LaRu2Ga2 (#139); PET-OMAD-S (machine-learned potential) (remark: doubtful: it relaxed to a cell whose proportions differ from the given one's by over 8%); energy of formation -0.38 eV/atom
MgHf3C4 (#221); WC; volume 12.3 Å³/atom
CuInI4 (#82); PBEsol; hole mass (harmonic mean over directions) 0.817 m_e; shear modulus (Hill average) 6.23 GPa; Young's modulus (Hill average) 15.10 GPa; elastic constant C11 12.71 GPa; elastic constant C12 3.37 GPa
β-Al2TiO5 (#63), -2.4% [010] uniaxial strain; r2SCAN; lowest optical phonon at the zone centre (negative if imaginary) 178.1 cm⁻¹; mean electronic relative permittivity 3.849; long-wavelength refractive index (mean over directions) 1.962; vs lab value: unstrained Al2TiO5 (Cmcm): refractive index = 2.06 (at 589 nm, greatest principal value)
B4PAsSb2 (R3m), +1% uniaxial strain along [11-20]; DSH; theoretical smallest direct gap 1.866 eV
Ta2CSb (#194); SevenNet-0 (machine-learned potential); lowest optical phonon at the zone centre (negative if imaginary) 29.79 cm⁻¹
LaSc2Ga3 (#123), under biaxial strain of +1.6% in the (001) plane, other dimensions fixed; r2SCAN; lowest optical phonon at the zone centre (negative if imaginary) 71.65 cm⁻¹
ScAlCl6 (#5); optB88-vdW; lowest optical phonon at the zone centre (negative if imaginary) 88.77 cm⁻¹